Simulation summary

Formula	Symmetry	Method	Remark	Enthalpy of formation [eV atom⁻¹]
Ti₂Mn₂Ru	R-3m	SCAN+rVV10	doubtful	-0.22
TaNbO2Br4I2	Cm	rVV10	-	-1.63
HfSn₂S₂Se₄	P3m1	rSCAN	doubtful: it includes the strain energy of another functional's geometry	-0.81
MgCuZn₃O₅	Imm2	SevenNet-l3i5 (machine-learned potential)	-	-1.44